formula, system, functional, remark, result
Cu(111) (clean surface), "bis(ethylcyclopentadienyl)ruthenium adsorbed on a full inhibitor layer of 1,2-ethanedithiol (bound by ethanedithiol → C2H5S2* + ½ H2; 6.1 per nm²), lateral cell area: 1.48 nm²", transition-state theory on optB88-vdW//r2SCAN+rVV10, not checked against measurements; with estimated vibrations, Arrhenius activation energy of molecular desorption (250 °C) 0.77 eV; log10 of the rate constant of molecular desorption in s⁻¹ (150 °C) 9.1; log10 of the rate constant of molecular desorption in s⁻¹ (250 °C) 10.8; log10 of the rate constant of molecular desorption in s⁻¹ (350 °C) 12.0
amine-functionalized monoclinic HfO₂(001) bearing 3.8 bridging NH₂ and 3.8 bridging OH groups per square nanometer, "reaction O-H* + Ru(EtCp)2 → O-Ru(EtCp)* + EtCpH (Ru(EtCp)2 = bis(ethylcyclopentadienyl)ruthenium), lateral cell area 1.06 nm², under 10 Pa of gas", transition-state theory on HSE06-D3(BJ)//r2SCAN+rVV10, not checked against measurements; the slab has a lower form, Arrhenius activation energy of desorption of the gaseous product (250 °C) 0.70 eV; log10 of the rate constant of desorption of the gaseous product in s⁻¹ (250 °C) 11.8